Crystal; Symmetry; System; Functional; Remark; Result
B + O system (two neutral atoms in free space); -; lowest electronic state found, relative to the separate atoms; scalar-relativistic r²SCAN; not checked against measurements; "E_int at R = 0.25 Å 628.1 eV; E_int at R = 0.3 Å 421.8 eV; E_int at R = 0.35 Å 298.7 eV; E_int at R = 0.4 Å 221.3 eV; E_int at R = 0.45 Å 168.3 eV; E_int at R = 0.5 Å 126.8 eV"
a-InGaZnO4 (low density, 5.53 g/cc); -; mean spectrum of 8 random O atoms, defect-free, quenched sample 2, 1 eV broadening, energy scale calibrated to ZnO's measured peak; LAK with a full core hole on r²SCAN geometries; "such values missed their lab check; a learned potential made the glass"; "O K-edge absorption threshold (taken at a cross-section of 0.25 Mb) 531.96 eV; centre of gravity of the oxygen K-edge X-ray absorption spectrum over 528–548 eV 538.58 eV; oxygen K-edge absorption peak energy (1st of 2 peaks) 534.1 eV; energy position of oxygen K-edge XANES peak 2 of 2 544.9 eV"
Al/Rh-terminated RhAl(110) with adsorbed Rh(CH2CHCH2)3; -; -; detailed balance with unit sticking on rev-vdW-DF2; this method missed its lab check on binding energies; "log10 of the desorption rate constant in s⁻¹ at 200 °C 9.3; log10 of the desorption rate constant in s⁻¹ at 300 °C 10.7; log10 of the desorption rate constant in s⁻¹ at 400 °C 11.6"
α-gallium oxide; R-3c; oxygen monovacancy (V_O), neutral, averaged over directions; HSE06 (partly with r²SCAN force constants) + T-matrix and Boltzmann transport; "the same calculation in r2SCAN missed its lab check; may not be converged in the phonon mesh; the change in the bonds probably reaches beyond the atoms calculated; a lower structure may have been missed; this charge state may not be the stable one"; defect concentration nd that lowers κL by 10% at 300 K 7.1e+19 cm^-3
Ga–As bond cleavage in Ga(OH)2(H2O)-AsH2 (a cluster model of GaAs) by OH⁻ in aqueous solution; -; 3 further explicit waters, etchant at 1 mol/L, hydrolysis; DLPNO-CCSD(T)/CBS//B3LYP-D4 plus ωB97M-V/SMD solvation; "this method missed its lab check; the metal has fewer neighbors than in many solids, so may react far more easily than its film; the metal may hold too few waters; ωB97M-V's barriers on metals are below measured ones"; "Gibbs free energy of activation ΔG‡ at 25 °C for the greatest climb from the reactants or any previously reached minimum 88.5 kJ mol⁻¹; per-bond log10 TST rate (rate in s⁻¹) for 1 M etchant at T = 25 °C -2.7"
splitting of CH3CH(CH2)NC(CH3)NCH(CH3)CH3* into CH3CH(CH3)NC(CH3)N* + CH3CHCH2* on the mixed aluminum/nickel-terminated NiAl(110) surface; -; -; RPBE//rev-vdW-DF2; not checked against measurements; reaction energy at infinite separation of the adsorbed species -0.33 eV
one added water molecule (whole or as two hydroxyls) in amorphous In-Ga oxide (In:Ga = 1:5); -; at a site beside a void where it rests at charge 0 as two hydroxyls, with O bonded to Ga at 1.89 Å, In at 2.20 Å, Ga at 2.26 Å, and O bonded to Ga at 1.93 Å, Ga at 1.94 Å, Fermi level at the conduction band minimum, against water vapour; HISS; "a learned potential made the glass; not checked against measurements, and a related check on crystals missed; without dispersion; one site in one model"; ΔEf (charge 0) -0.82 eV
Mg in place of one Ir atom 2.2 Å below the Ir(111) surface; -; -; rev-vdW-DF2; this method missed its lab check on pure metals; "substitutional energy of Mg at the Ir site (μ_Mg and μ_Ir from the pure solids) -1.01 eV; solute segregation energy (zero at the corresponding site 4.4 Å deep, negative where this site is more stable) -0.52 eV"
amorphous In-Ga-Zn-O (In:Ga:Zn = 1:1:2); -; "O atom (bonded to 1 In, 1 Ga and 2 Zn; 3.85 Å from the defect) at an O vacancy holding two H (charge +2; as one H on metal and a hydroxyl; the missing O was bonded to 1 In and 3 Zn; nearest metals Zn at 2.0 Å, Zn at 2.0 Å, In at 2.1 Å, Zn at 2.4 Å and Zn at 3.6 Å)"; HSE06 on r²SCAN geometries; "such values missed their lab check; a learned potential made the glass"; oxygen-17 quadrupolar coupling C_Q 2.32 MHz
one Cl atom replacing one O atom in amorphous In-Zn oxide (In:Zn atomic ratio 1:2); -; at an O site originally bonded to Zn at 2.02 Å, Zn at 2.04 Å, In at 2.09 Å, In at 2.16 Å; HSE06; "a learned potential made the glass; not checked against measurements; one site in one model"; transition level ε(-/+) measured down from the CBM -1.28 eV
amorphous SiO2 with 4.1 OH per nm²; -; "reaction [C2H3O2]* + HfI4 → I* + [C2H3O2]HfI3 at a full inhibitor layer of acetic acid (bound by AcOH + OH* → C2H3O2* + H2O; 3.4 per nm²), 1.45 nm² cell, gas at 10 Pa"; transition-state theory on r²SCAN+rVV10; "not checked against measurements; one patch of a glass that a learned potential made; the slab has a lower form; with estimated vibrations"; "log₁₀ of the Arrhenius prefactor for the surface reaction starting from the adsorbed state, in s⁻¹, at 250 °C 13.1; log10 of the rate constant from the adsorbed state in s⁻¹ at 250 °C -6.6"
hydroxyl-covered monoclinic HfO2(-111) with OH densities of 2.3 nm⁻² (terminal) and 2.3 nm⁻² (bridging); -; "surface O atom (bonded to 3 Hf, and to Ti of the adsorbate; 1.2 Å below the adsorbate-free surface's top heavy atom) beside the adsorbed product of the step O-H* + TiCl4 → O-TiCl3* + HCl, coverage 0.76 per nm²"; HSE06 ΔSCF on r²SCAN+rVV10 geometries; "its lab check passed, but had no case like this; the product may have lower forms"; "O 1s binding energy (referenced to the vacuum level of the adsorbate-free surface, calibrated to one measured line) 535.36 eV; EB(O 1s) − EB(substrate O 1s) 0.16 eV"
TiN(100) (clean surface); -; "HfCl4 adsorbed on a full inhibitor layer of pyridine (bound by pyridine → C5H4N* + ½ H2; 4.5 per nm²), less one molecule per cell,, 1.78 nm² cell, gas at 10 Pa"; transition-state theory on optB88-vdW//r²SCAN+rVV10; "not checked against measurements; with estimated vibrations"; log10 of the equilibrium fractional coverage of the molecular (non-dissociated) precursor state at 250 °C, ignoring its reactions -5.0
(0001)-oriented α-Al2O3 with its surface hydroxylated to 15.3 bridging OH per nm²; -; "Ti atom (in C9H21O3Ti; bonded to 3 O, and to 3 O of the surface) of the adsorbed product of the step O-H* + Ti(OiPr)4 → O-Ti(OiPr)3* + iPrOH, coverage 0.73 per nm²"; PBEsol ΔSCF on r²SCAN+rVV10 geometries; "not checked against measurements; the product may have lower forms; less sure for a transition metal in a compound"; core-level Ti 2p3/2 binding-energy shift (relative to Ti bonded to 4 O in gaseous Ti(OiPr)4) -1.04 eV
Si-alloyed polar Pca2₁ Hf0.5Zr0.5O2 with Si on 6.25% of cation sites; -; (001) film at -3% biaxial strain, one quasi-random Hf15Zr15Si2O64 cell, uniform polarization reversal with the polar and spacer layers swapping roles; HSE06 on r²SCAN+rVV10 geometries; not checked against measurements; energy barrier to polarisation reversal, ΔEb 66.3 meV per formula unit
aqueous half-reaction [VOF3(OH)(H2O)]⁻ + H⁺ + e⁻ ⇌ [VOF3(H2O)]⁻ + H2O; -; -; LC-ωPBE-D3(BJ)/SMD//B3LYP-D4 with no outer waters; "the same calculation in ωB97M-V/SMD missed its lab check; the method's mean absolute error on like measurements is 0.44 V"; E°_red (vs. SHE) 1.27 V